Simulation summary

* CuPd<sub>2</sub>PAs (space group Pmm2): PET-OMAD-S (machine-learned potential) mixing enthalpy with respect to Pmm2 Cu<sub>3</sub>PAs and Pmm2 Pd<sub>3</sub>PAs -0.268 meV atom⁻¹